Simulation summary

With r2SCAN meta-GGA, we obtain for GdHfGe (P4/nmm) a mean energy of a set of vacancies of 2.21 eV.

With r2SCANh, we obtain for Sr2RhTaO6 (I4/m) a volume of 12 Å³ per atom.

With r2SCAN meta-GGA, we obtain for the (010) surface of Mg2GaPN4 (Pc) a surface energy of 1.6 J/m².

Calculations on CdSb2 (I4122) with r2SCAN+rVV10 yield an elongation of the equilibrium shape of 1.16, a flatness of the equilibrium shape of 1, a share of the equilibrium shape on its main form of face of 63 %, a mean surface energy of the equilibrium shape of 0.499 J/m², a formation energy of a 5 nm particle of 0.089 eV per atom and a sphericity of the equilibrium shape of 0.95.